Computed values

At the r2SCAN level, the (10-10) facet of Tc3Ge (P6_3/mmc) shows a WF of 4.59 eV.
According to r2SCAN, Sc4BS3 (I4/mmm) has a mean atomic volume of 17.2 A^3/atom.